DFT results

## CdC<sub>6</sub>O<sub>4</sub>Cl<sub>2</sub>·3H<sub>2</sub>O in C2/c, free holes
r2SCAN+SOC results
remark: The undoped crystal's own electrons and holes change the coefficient by 10 μV/K or more up to 10¹⁸ per cm³ at 900 K, and the second set's often at heavier doping and lower temperature too. Those values hang on the gap, and on giving electrons and holes the same relaxation time. r2SCAN usually makes a gap too narrow. HSE06 gives these bands a gap of 2.11 eV; The holes are so heavy that they may hop rather than move in bands, which the calculation assumes
peak thermoelectric power factor per relaxation time at 300 K: 7.2 ×10¹⁰ W/(m K² s)
peak thermoelectric power factor per relaxation time at 600 K: 11 ×10¹⁰ W/(m K² s)
peak thermoelectric power factor per relaxation time at 900 K: 11 ×10¹⁰ W/(m K² s)

## europium(II) tetraborate (EuB<sub>4</sub>O<sub>7</sub>) in Pmn2<sub>1</sub>
r2SCAN and HSE06 results
ε<sub>s</sub>: 9.6

## MoW<sub>2</sub>Te<sub>6</sub> in P-6m2
DFT-r2SCAN results
ordinary refractive index: 4.167
refractive index for polarisation parallel to the c-axis: 2.608

## Mg<sub>3</sub>Ag<sub>2</sub>F<sub>8</sub> in C2/m
DFT-r2SCAN results
rms displacement of F along the a axis at 298 K: 0.124 Å
F rms displacement from equilibrium along b, ⟨u_b²⟩^(1/2), at 298 K: 0.115 Å
square root of the c-axis mean-square displacement (MSD) of F at 298 K: 0.117 Å

## RbBSe<sub>3</sub> in P2<sub>1</sub>/c
DFT-HSE06 results
optical dielectric constant: 4.44
refractive index n: 2.11
optical birefringence: 0.387
reflectivity below the band gap: 0.127
electronic dipole polarizability: 16.8 Å³ per formula unit

## GaNbO4 in Pnc2, holes
HSE06+SOC results
peak thermoelectric power factor per relaxation time at 300 K: 15 ×10¹⁰ W/(m K² s)
peak thermoelectric power factor per relaxation time at 600 K: 27 ×10¹⁰ W/(m K² s)
peak thermoelectric power factor per relaxation time at 900 K: 37 ×10¹⁰ W/(m K² s)

## Pt<sub>4</sub>ZrHf<sub>2</sub>Sb<sub>4</sub> in I-42m, at 600 K
DFT-r2SCAN results
lattice thermal conductivity: 4.0 W m⁻¹ K⁻¹
phonon thermal conductivity of the isotopically pure crystal: 4.0 W m⁻¹ K⁻¹
polycrystalline lattice thermal conductivity (100 nm grain size): 2.5 W m⁻¹ K⁻¹
lattice heat diffusivity: 2.2 mm²/s
isochoric heat capacity Cv: 1.78 MJ/(m³ K)
heat-capacity-weighted anharmonic phonon linewidth as a percentage of frequency: 1.1

## Ca<sub>4</sub>As<sub>2</sub>Se in Fd-3m
r2SCAN and r2SCAN+rVV10 results
optical dielectric constant: 5.11
ionic part of the relative permittivity: 3.90
refractive index n: 2.26
optical birefringence: 0.000
reflectivity below the band gap: 0.149
electronic dipole polarizability: 31.3 Å³ per formula unit